VMg$_{2}$Br$_{6}$ (space group C2/m), 2D form, 1L by rev-vdW-DF2 => net magnetization 0.3 μB/atom
GaMgBa (space group P4/nmm), Ag incorporated on the Mg sublattice (Ag$_\text{Mg}$), 1 out of 8 by r2SCAN meta-GGA => cell length a 4.750 Å, lattice parameter c 8.049 Å, avg. dopant–NN distance (4 neighbors) 2.804 Å, volumetric strain based on volume per atom -0.872 %